Simulation summary

| Compound | Space group | System | Method | Result |
|---|---|---|---|---|
| CaNi2O4(130) surface | Cmcm, #63 | - | r2SCAN | adsorption energy of H by r2SCAN -1.26 eV; adsorption energy of S by r2SCAN 0.19 eV; adsorption energy of H less that of S by r2SCAN -1.44 eV |
| C7NTi8(100) surface | P4332, #212 | slab: large | r2SCAN | adsorption energy of H by r2SCAN -0.45 eV |
| As10P4Pd4Rh3(100) surface | P21/c, #14 | slab: large | r2SCAN | adsorption energy of H by r2SCAN -0.40 eV; adsorption energy of S by r2SCAN -0.17 eV; adsorption energy of H less that of S by r2SCAN -0.23 eV |
| Ti2AlSi3 | Amm2 | (001) surface, slab: large | r2SCAN | adsorption energy of H by r2SCAN 0.23 eV |
| CuGa15Ni16(110) surface | Fm-3m, #225 | slab: large | r2SCAN | adsorption energy of H by r2SCAN -0.55 eV; adsorption energy of Cl by r2SCAN -1.18 eV; adsorption energy of H less that of Cl by r2SCAN 0.63 eV |
| Al18GeMgMo9Zn7(100) surface | P1, #1 | - | r2SCAN | adsorption energy of H by r2SCAN -0.77 eV; adsorption energy of N by r2SCAN -1.70 eV; adsorption energy of H less that of N by r2SCAN 0.93 eV |
| LiMo3N2O2(001) surface | P21/m, #11 | - | r2SCAN | adsorption energy of H by r2SCAN -1.02 eV |
| Cu2NiZn(111) surface | P4/mmm, #123 | slab: large | r2SCAN | adsorption energy of H by r2SCAN -0.72 eV; adsorption energy of CH3 by r2SCAN 0.43 eV; adsorption energy of H less that of CH3 by r2SCAN -1.15 eV |
| SrCu2Si2 | I4/mmm | slab: large | r2SCAN | adsorption energy of H by r2SCAN -0.59 eV |
| Ni11Pt2B12 | C2/m | (001) surface, slab: large | r2SCAN | adsorption energy of H by r2SCAN -0.40 eV; adsorption energy of S by r2SCAN -1.25 eV; adsorption energy of H less that of S by r2SCAN 0.85 eV |
| BNb(112) surface | I41/amd, #141 | slab: large | r2SCAN | adsorption energy of H by r2SCAN -0.58 eV; adsorption energy of N by r2SCAN -2.24 eV; adsorption energy of H less that of N by r2SCAN 1.66 eV |
| Cu2GeNi(201) surface | Pmmn, #59 | slab: large | r2SCAN | adsorption energy of H by r2SCAN -0.58 eV; adsorption energy of S by r2SCAN -1.53 eV; adsorption energy of H less that of S by r2SCAN 0.95 eV |
| CoCu6Ni8(123) surface | I4/m, #87 | - | r2SCAN | adsorption energy of H by r2SCAN -0.70 eV; adsorption energy of S by r2SCAN -2.27 eV; adsorption energy of H less that of S by r2SCAN 1.57 eV |
| Ga8HfNi10Zn(312) surface | I4/m, #87 | - | r2SCAN | adsorption energy of H by r2SCAN -0.46 eV; adsorption energy of CH3 by r2SCAN 0.42 eV; adsorption energy of H less that of CH3 by r2SCAN -0.88 eV |
| C4HfTa3(100) surface | Pm-3m, #221 | - | r2SCAN | adsorption energy of H by r2SCAN -0.06 eV |
| Cu5Sb2(110) surface | Ibam, #72 | slab: large | r2SCAN | adsorption energy of H by r2SCAN -0.31 eV; adsorption energy of CO by r2SCAN -0.94 eV; adsorption energy of H less that of CO by r2SCAN 0.63 eV |